Calculated properties

When HfNbN2 (space group P4/mmm) is calculated with PET-OMat-S (machine-learned potential), the bulk modulus B is 271 GPa.
When perovskite SrCoO<sub>3</sub> is calculated with optB88-vdW, the computed electronic band gap is 0.0 eV.
When MnAu<sub>2</sub> (space group I4/mmm, #139) (on the lattice of BeAu2) is calculated with r2SCAN, the computed electronic band gap is 0.0 eV.
As measured, unstrained CdS (hexagonal, P63mc) has a band gap of 2.42 eV. When wurtzite CdS (+6.75% shear strain between [11-20] and [0001]) is calculated with HSE06@PBE, the computed electronic band gap is 1.9 eV.